DFT results

compound, space group, system, theory, result
SSeSi, No. 10, -, LDA, lowest ω_opt(Γ) (< 0 if imaginary) 126.7 cm-1
ZrAl3-type Pd3In, I4/mmm, +1% biaxial strain in the (100) plane, HSE06, lowest ω_opt(Γ) (< 0 if imaginary) 94.19 cm-1
HfZr4S3Se7, P3m1, -, r2SCAN+D3(BJ), lowest ω_opt(Γ) (< 0 if imaginary) 13.45 cm-1
NbO4Y, No. 14, -, r2SCAN, "lowest ω_opt(Γ) (< 0 if imaginary) -154.4 cm-1; relative permittivity εr (electronic contribution, averaged over directions) 4.944; directionally averaged long-wavelength refractive index 2.223"
Al2CdO4, No. 62, -, r2SCAN+D3(BJ), "lowest ω_opt(Γ) (< 0 if imaginary) 80.58 cm-1; relative permittivity εr (electronic contribution, averaged over directions) 3.702; directionally averaged long-wavelength refractive index 1.924"
Br2CsI4In2Y, No. 1, -, r2SCAN, lowest ω_opt(Γ) (< 0 if imaginary) 25.08 cm-1; directionally averaged long-wavelength refractive index 1.961
AuCuInGaTe4, I-4, -, r2SCAN, lowest ω_opt(Γ) (< 0 if imaginary) 31.57 cm-1
AlAuCaSr, No. 38, -, PET-OMAD-S (machine-learned potential), lowest ω_opt(Γ) (< 0 if imaginary) 78.30 cm-1